With r²SCAN, we obtain for monoclinic Mo3Ce2O12 [C2/c] (remark: the magnetic order is undecided) a magnetization M of 0.12 μ_B/atom.